Calculated properties

We ran DFT (r2SCAN) on tetragonal AlNaSi3O8 [P-4] and found that its ρ_calc is 2.41 g/cc, its formation energy with respect to competing phases is 33 meV atom⁻¹ and its atomization energy per atom is 6.17 eV per atom. As measured, AlNaSi3O8 (albite, P-1) has a density of 2.62 g/cm³ (298 K). We ran DFT (r2SCAN) on triclinic FeN4 (iron tetranitride) [P-1] and found that its width of the hyperbolic energy window is 0.00 eV, its CIELAB chroma is 8, its CIELAB L* is 65, its a* (+ red, − green) is 4, its CIELAB yellow-blue coordinate b* is 7 and its minimum plasma frequency over polarization directions is 1.09 eV. We ran DFT (r2SCAN) on SrPt2Cd2 [I4/mmm] and found that its resistivity ρ at 300 K is 11.5 μΩ-cm. When Sr2Pd3Ag [P63/mmc] is calculated with DFT (r2SCAN), the enthalpy of formation is -0.55 eV per atom. We ran phonons alone in r2SCAN, at 300 K on Ni3Mg2Si Laves phase and found that its mean free path of conduction electrons at 300 K with the r2SCAN meta-GGA is 14.2 nm. We ran DFT (PBEsol) on tetragonal Ru2HoSi2 [I4/mmm] and found that its mean linear thermal expansion coefficient at 300 K (full QHA, PBEsol) is 7.0 ppm/°C and its absolute value of the average CLTE at 300 K, calculated with PBEsol is 6.8 ppm/°C. When rhombohedral Tl2O (dithallium oxide) [R-3m] is calculated with DFT (r2SCAN), the net spin moment is 0.00 Bohr magnetons per atom. We ran r2SCAN, of the electrons alone, at long wavelengths on rhombohedral SrUO4 (strontium monouranate) [R-3m] and found that its refraction index is 2.372 and its birefringence δ is 0.370.